Simulation summary

compound & case & functional & remark & result \\
\hline
a-InGaZnO (In:Ga:Zn = 4:1:1) & O atom (of those within 4 Å) whose 1s level changes most at an O vacancy (charge +2) & r²SCAN with half a core hole & such values missed their lab check; a learned potential made the glass; some sites include a lasting rearrangement of the glass & photon energy at which the O K-edge absorption cross-section rises to 0.25 Mb (mean of 16 sites, 1 eV broadening, calibrated on the experimental ZnO peak) 531.28 eV; O K-edge onset (σ = 0.25 Mb, 1 eV broadening, calibrated to expt. ZnO peak, min. of 16 sites) 530.20 eV; O K-edge onset (σ = 0.25 Mb, 1 eV broadening, calibrated to expt. ZnO peak, max. of 16 sites) 532.22 eV; 1σ scatter of the O K-edge XAS onset over 16 sites 0.55 eV; onset energy of oxygen K-shell absorption (0.25 Mb crossing, 1 eV spectral broadening, calibrated with the measured ZnO peak, average of the 3 atoms with bonds to 2 In and 1 Ga) 531.69 eV; onset energy E$_{onset}$ of the O K absorption edge at 0.25 Mb (average of the 3 sites with a first coordination shell of 2 In, 1 Ga and 1 Zn, 1 eV broadening, calibrated against the measured ZnO peak) 531.34 eV \\
a-InGaZnO$_{4}$ model prepared by cooling at 3 K/ps & O atom (neighbours Ga at 1.83 Å (which has 4 O), Zn at 1.89 Å (4 O), Ga at 2.00 Å (4 O), In at 2.65 Å (6 O); 2.06 Å from the defect) at an O vacancy (charge +2; the missing O was bonded to 2 Ga and 1 Zn; nearest metals Ga at 1.9 Å, Zn at 1.9 Å, Ga at 2.0 Å, Zn at 3.2 Å and Zn at 3.3 Å), broadened by 1 eV, energy scale aligned to the experimental peak of ZnO & LAK with a full core hole on r²SCAN geometries & such values missed their lab check; a learned potential made the glass & photon energy at which the O K-edge absorption cross section first reaches 0.25 Mb 532.42 eV; normalized first moment of the O K-edge XAS spectrum over 528–548 eV 538.55 eV; position of the only O K-edge absorption peak 534.4 eV \\
a-InGaZnO (In:Ga:Zn = 3:1:1) & O atom (neighbours Zn at 1.99 Å (which has 4 O), In at 2.07 Å (5 O), In at 2.09 Å (5 O)), pristine structure from quench run 2, 1 eV line broadening, absolute energy scale set by the measured peak of ZnO & r²SCAN with half a core hole & such values missed their lab check; a learned potential made the glass & photon energy at which the O K-edge absorption cross section first reaches 0.25 Mb 530.66 eV; normalized first moment of the O K-edge XAS spectrum over 528–548 eV 538.64 eV; O K-edge XAS peak position (1st of 3 peaks) 533.5 eV; O K-edge absorption peak energy (2nd of 3 peaks) 539.0 eV; O K-edge absorption peak energy (3rd of 3 peaks) 543.4 eV \\
a-InGaZnO (In:Ga:Zn = 5:1:6) & O atom (neighbours In at 2.02 Å (which has 5 O), In at 2.19 Å (6 O), In at 2.20 Å (7 O); 2.93 Å from the defect) at an O vacancy (charge +2; the missing O was bonded to 1 In and 3 Zn; nearest metals Zn at 1.8 Å, Zn at 2.4 Å, Zn at 2.5 Å, Zn at 2.9 Å and In at 3.2 Å), broadened by 1 eV, energy scale aligned to the experimental peak of ZnO & r²SCAN with a full core hole & such values missed their lab check; a learned potential made the glass & photon energy at which the O K-edge absorption cross section first reaches 0.25 Mb 530.46 eV; normalized first moment of the O K-edge XAS spectrum over 528–548 eV 538.43 eV; O K-edge XAS peak position (1st of 3 peaks) 532.7 eV; O K-edge absorption peak energy (2nd of 3 peaks) 538.0 eV; O K-edge absorption peak energy (3rd of 3 peaks) 545.2 eV \\